compound, space group, functional, remark, excess enthalpy over a mechanical mixture of R3̄ Al₂O₃ and R3̄ Ga₂O₃ [meV per atom]
AlGa₃O₆, R3, PBE+D3, doubtful: it includes the strain energy of another functional's geometry, -3.885
Al₃GaO₆, R3̄, PBE+D3, doubtful: it includes the strain energy of another functional's geometry, -7.513